Simulation summary

Hf<sub>4</sub>C<sub>2</sub>AsS(11-20) (#187), thickness t = 6.7 Å; r2SCAN; electron work function 3.74 eV